tetragonal ScSrSbS (space group P4/nmm)
functional: r²SCAN
bulk modulus K: 60 GPa

chalcopyrite ZnGeSb₂
functional: HSEsol
formation enthalpy: 0.0 eV/atom

Zn5Ni24RuO30 (space group C2/m)
functional: r2SCAN+U
ρ: 6.90 g/cm3

tetragonal Al₁₄Ca₂Sr₁₀O₃₂Te (space group I4̄)
functional: r²SCAN
average volume per atom: 16 Å³/atom

rhombohedral Re₃VSc₂ (space group R3̄m)
functional: r²SCAN
remark: the magnetic order is undecided
total magnetic moment per atom: 0.0 μB/atom

NbMo3C3 (space group Pm-3m)
functional: r²SCAN
total magnetic moment per atom: 0.0 μB/atom

hexagonal Ta₆TiAgS₁₄ (space group P6₃/m)
functional: r²SCAN
theoretical Eg: 0.0 eV

rhombohedral Hg₂Hf₃N₂ (space group R3̄m)
functional: r²SCAN
total magnetic moment per atom: 0.0 μB/atom